First-principles data

- GaAlCl4 [P21/c], (001) surface, 4.7 Å film: HSE12 calculated smallest valence-to-conduction band gap at the same k-point 5.718 eV